* cubic diamond (C), W substitutional, in its lowest form at each charge: DD-r2SCAN lowest eigenvalue of the elastic dipole tensor in charge state +1, with the Fermi level at the VBM (positive for lattice expansion) 40.4 eV, intermediate principal value of the elastic dipole tensor (positive = expansive) for charge state +1, Fermi level at the VBM 40.4 eV, largest elastic dipole eigenvalue at charge +1, Fermi energy at the valence-band maximum (positive if the lattice expands) 51.7 eV
* Ge, interstitial Ta atom, in the lowest form on its migration path: PBEsol (remark: the same calculation in r2SCAN missed its lab check) lowest eigenvalue of the elastic dipole tensor in charge state +1, with the Fermi level at the VBM (positive for lattice expansion) 6.9 eV, intermediate principal value of the elastic dipole tensor (positive = expansive) for charge state +1, Fermi level at the VBM 7.8 eV, largest elastic dipole eigenvalue at charge +1, Fermi energy at the valence-band maximum (positive if the lattice expands) 7.8 eV